tetragonal NiPd2Pt in P4mm by r²SCAN + spin-orbit coupling -> orbital moments (spins along c, Ni) 0.038 μB, orbital moments (spins along c, Pt) 0.090 μB, orbital moments (spins along a, Ni) 0.026 μB, orbital moments (spins along a, Pt) 0.129 μB
Ni2AuIn in P4/mmm by r2SCAN -> field gradient Vzz (Au) -11.3 ×10²¹ V/m², field gradient's asymmetry (Au) 0.00
cubic tin(IV) sulfide in Fd-3m, mobile holes (h⁺) by HSE06 + spin-orbit coupling -> Seebeck coefficient at 900 K (doping 1e+18 per cm³) 854 μV/K, Seebeck coefficient at 900 K (doping 1e+19 per cm³) 656 μV/K, Seebeck coefficient at 900 K (doping 1e+20 per cm³) 457 μV/K, Seebeck coefficient at 900 K (doping 1e+21 per cm³) 260 μV/K
Zr2ON2 in P1, Nb on Zr's site, site 1a at 0.0 0.49 0.51, in the growth that favours it most by r²SCAN with HSE06 band edges (remark: further charges may be stable) -> formation energy with Fermi level in mid gap -0.16 eV
orthorhombic HfMnP in Pnma by r2SCAN -> Curie temperature 525 K, mean field temperature 740 K, Curie Weiss temperature 740 K, spin wave stiffness 473 meV Å², exchange stiffness 9.1 pJ/m
Fe2HfSn in Fm-3m by r²SCAN + spin-orbit coupling -> magnetic anisotropy constant 4.15 MJ/m³, magnetic anisotropy energy 0.81 meV per magnetic atom
Cr2AlB6 in P6/mmm by r²SCAN + spin-orbit coupling -> orbital moments (spins along c, Cr) 0.000 μB, orbital moments (spins along a, Cr) -0.015 μB
tetragonal AuBa4O in I4_1/a by r2SCAN -> magnetic moment 0.00 μB/atom